First-principles data

Cd4HgSeTe4 in Cm, (010) surface, 4.5 Å film by HSE06 → VBM depth below vacuum 5.82 eV